First-principles data

Within ωB97X-D3(BJ), gaseous SbH2(NCO)⁺ (doublet, cation of: dihydrido(isocyanato)antimony) is found to have a Hirshfeld charge on the Sb atom of 0.84 e, a Hirshfeld charge on each H atom of 0.06 e, a Hirshfeld charge on the isocyanato ligand of 0.03 e, a Hirshfeld spin population on the Sb atom of 0.62, a Hirshfeld spin population on each H atom of 0.08 and a Hirshfeld spin population on the isocyanato ligand of 0.22.
gaseous SbH2(tBu)⁻ (doublet, anion of: (tert-butyl)dihydridoantimony) was studied in ωB97X-D3(BJ) (remark: the ion is at best metastable), where its Hirshfeld charge on the Sb atom equals -0.28 e, its least positive Hirshfeld charge on one lone H on the central Sb equals -0.17 e, its most positive Hirshfeld charge on one lone H on the central Sb equals -0.11 e, its Hirshfeld charge on the tert-butyl ligand equals -0.44 e, its Hirshfeld spin population on the Sb atom equals 0.52 and its lowest Hirshfeld spin population on one lone H on the central Sb equals 0.02.
gaseous SbF3⁻ (doublet, anion of: antimony trifluoride) was studied in ωB97X-D3(BJ), where its Hirshfeld charge on the Sb atom equals 0.17 e, its least positive Hirshfeld charge on one F atom equals -0.43 e, its most positive Hirshfeld charge on one F atom equals -0.32 e, its Hirshfeld spin population on the Sb atom equals 0.86 and its Hirshfeld spin population on each F atom equals 0.05.